Crystal  Symmetry  Case  Method  Remark  Result
H2* → 2 H* over MeCp-covered Ir(211) at a MeCp density of 2.2 nm⁻²  -  lateral cell area: 1.82 nm²  optB88-vdW//rev-vdW-DF2  not checked against measurements; it may split as it lands  ΔrE for separately adsorbed species -1.07 eV
diamond cubic silicon  Fd-3m, cubic  In_Si–Au_Si center, most favourable atomic arrangement for each defect charge  HSE06 hybrid DFT  the spin is unsure  defect relaxation volume for q = 0 14.7 Å³; strain derivative of the formation energy in charge state 0 under tensile biaxial strain in the (001) plane -113 meV/%; lowest slope of formation energy vs. tensile strain among defect orientations, uniaxial stress along [110], charge 0 -91 meV/%; dE_f/dε for uniaxial stress ∥ [110] (ε > 0 in tension, q = 0, max. over orientations) -14 meV/%
free-standing (101)-oriented anatase TiO2 film (I41/amd, 6 cation layers thick)  -  2 × 1 lateral supercell, no passivation, Sm_Ti ×2 and V_O ×1 per 39 Å² cell, dopants in the outermost cation plane  one-shot HSE06 on r²SCAN+rVV10 orbitals and geometries  not checked against measurements; one-shot gaps come out too wide in this compound; the k-mesh can miss a band edge; 4f levels left out  electron affinity χ on the dopant side 2.66 eV; electron affinity χ on the far side of the film 4.21 eV; calculated energy band gap (counting any surface states) 4.2 eV
parallel bilayer of H-WTe2 on HfS2 in AbC BcB stacking  -  stacking sequence read from the bottom up, capital letters denote anions, lattice-matched by strain  HSE06 on r²SCAN+rVV10 geometries  not checked against measurements; rough, as the gap is nearly or fully closed  absolute K-point VBM position (referenced to the vacuum above) -5.049 eV; VBM weight on layer 1 from the bottom 0.00 %; VBM weight on layer 2 from the bottom 100 %; energy of the conduction band bottom at M with the top-side vacuum level set to zero -4.968 eV; contribution of layer 1 from the bottom to the conduction band minimum 99 %; contribution of layer 2 from the bottom to the conduction band minimum 1 %
Al(CH3)3 on Al/Ni-terminated NiAl(110) in the presence of preadsorbed CH3 (7.5 × 10¹⁴ cm⁻²)  -  lateral cell area: 0.94 nm²  rev-vdW-DF2  this method missed its lab check on clean surfaces; the layer has a lower arrangement that the search missed; it binds differently on the clean surface  E_ads − E_ads(clean surface), positive if weaker 0.32 eV
clean p(2×2)-reconstructed Si0.5Ge0.5(100) surface with asymmetric dimers  -  Mo atom (bonded to 2 O and 2 Cl, and to Ge of the surface) of intact adsorbed MoO2Cl2, θ = 0.82 nm⁻²  PBEsol ΔSCF on r²SCAN+rVV10 geometries  its lab check passed, but had no case like this; one random arrangement of the alloy; its calibration, in a metal, may not carry over; at best metastable, as a reacted form is lower; less sure, as electrons probably drifted into a level that the hole pulls down; less sure for a transition metal in a compound  Mo 3d5/2 binding energy (referenced to the vacuum level of the adsorbate-free surface, calibrated to one measured line) 235.02 eV
AlN(0001), with NH2 on three in four of the top Al atoms and NH3 on the rest, then modified (NH2 replaced by F: 1.0 per nm²)  -  recoil ejection of F from the surface, 9.106 eV primary knock-on atom F, 0.80 Å deeper than the outermost atom, 1 F–Al bond to the slab, directed along the normal toward vacuum, 1.00 nm² cell, 0 K, one simulation  r²SCAN molecular dynamics  -  potential energy change ΔV at 5.73 fs along the trajectory 1.09 eV; potential energy change ΔV at 11.92 fs along the trajectory 2.24 eV; potential energy change ΔV at 17.45 fs along the trajectory 2.98 eV; potential energy change ΔV at 24.54 fs along the trajectory 3.79 eV; potential energy change ΔV at 30.85 fs along the trajectory 4.35 eV; potential energy change ΔV at 38.91 fs along the trajectory 4.80 eV
diffusion of the Ni self-interstitial along the coincidence interface of Pnma NiSi(010) with Ta-terminated WC-type TaN(0001)  -  5:19 lattice match, 7.4° rotation, strains of 3.5% and -3% in TaN  DFT (PBEsol)  the same calculation in r2SCAN missed its lab check; an idealized interface; the defect's lowest form includes an antisite, and might come apart; a path might leave an antisite behind  migration activation energy Ea,m parallel to [100] 1.78 eV; migration activation energy Ea,m parallel to [00-1] 1.78 eV; migration barrier along the easiest direction, referenced to bulk -0.24 eV; migration barrier in the easiest direction minus the bulk's, plus the segregation energy -1.40 eV